crystal  symmetry  system  theory  result
NiSb2Te4  -  ultrathin sheet, biaxially strained in plane by +2%  PBE  mean nearest-neighbor separation 2.885 Å; vertical distance between the top and bottom atoms 10.29 Å; shortest Sb nearest-neighbour distance 2.990 Å; longest Sb bond length in the first coordination shell 3.214 Å
Hf3TiC4  Pmmm  +2% biaxial strain in the (001) plane, other dimensions held  PBEsol  theoretical band gap E_g 0.00 eV
L12 Ag3Au  -  -  PBEsol  density ρ 12.94 g/cm^3; mean nearest-neighbor separation 2.869 Å; cell parameter a 4.058 Å; mean distance between the silver site and the 12 closest atoms 2.869 Å
tin beryllium selenide (SnBeSe2)  R-3m  -  r2SCAN  average DOS within approximately ±0.2 eV of the Fermi level 0.128 states/eV per atom
SnSi5Ge6  C2  +2% uniaxial strain along [010]  PBE  V/N 23.5 Å^3/atom
Ni8GeSi7  Cm  under biaxial strain of +0.8% in the (001) plane  PET-OMAD-S (machine-learned potential)  elastic strain energy 0.954 meV atom⁻¹; average of the two in-plane principal stresses (tension taken as positive) 1.586 GPa
Sn2GeSeTe2  P-3m1  +2.4% shear, axes [0001] and [1-100]  PET-OMat-S (machine-learned potential)  elastic strain energy 2.233 meV atom⁻¹; shearing stress 1.020 GPa
MnCoGa2  I4/mmm  -1.5% uniaxial strain along [001]  PBEsol  average DOS within approximately ±0.4 eV of the Fermi level 0.685 states/eV per atom; largest local magnetic moment (spin contribution) 2.518 μ_B; elastic strain energy 0.752 meV atom⁻¹; stress along the uniaxial loading direction (positive for tension) -1.046 GPa